Ba3SrSn4O12 (space group Im-3m) by GGA-PBEsol (remark: doubtful) -> mh* (harmonic average over directions) 0.966 m0
Al3GaPN3 (space group P63mc) by GGA-PBE -> mh* (harmonic average over directions) 0.566 m0, energy relative to the composition-weighted average of Al3GaN4 and Al3GaP4 in their P63mc forms 159.7 meV per atom
K4Na2MnCl8 (potassium sodium manganese chloride) (space group No. 139) by r²SCAN (remark: doubtful) -> mh* (harmonic average over directions) 8.132 m0
WMoO4 (space group Cm), sheet, 2 layers by GGA-PBE -> mh* (harmonic average over directions) 0.496 m0
Ca3SnTe4 (calcium tin telluride) (space group No. 221) by GGA-PBEsol -> mh* (harmonic average over directions) 0.052 m0, arithmetic mean of the Voigt and Reuss shear moduli 23.99 GPa, aggregate Young's modulus Y (VRH) 60.32 GPa, highest phonon frequency at q = 0 for the cell used in the calculation 169.2 1/cm, Poisson's ratio (Voigt–Reuss–Hill average) 0.257, longitudinal wave speed cL in a polycrystal 3.853 km/s
InGaSe2 (indium gallium selenide) (space group No. 164) by r²SCAN+D3(BJ) -> mh* (harmonic average over directions) 0.255 m0
Mg4Zn3HgSe2Te6 (space group Cm) by GGA-PBE -> mh* (harmonic average over directions) 0.544 m0, energy relative to the composition-weighted average of Mg2Hg2SeTe3 and Mg2Zn2SeTe3 in their Pmm2 forms 1.107 meV per atom
Cs2H4AsPO8 (space group Pm) by GGA-PBEsol (remark: doubtful) -> mh* (harmonic average over directions) 5.438 m0